Task: estimate the r2SCAN result for La3Rh18Ga2Si10 (space group C2, no. 5) (far configuration).
Answer: lattice parameter a 10.40 Å, cell length b 12.18 Å, c-axis length 8.018 Å and shortest Ga–Ga distance 4.293 Å

Task: estimate the r²SCAN+D3(BJ) result for P_Se (site 4 of 7) in Hf4Se7Te (space group P3m1, no. 156) (substituted fraction x = 1/21).
Answer: lattice parameter a 3.763 Å, c-axis length 24.84 Å, average distance from the dopant site to its 3 nearest neighbors 2.531 Å and relative change in volume per atom -1.336 %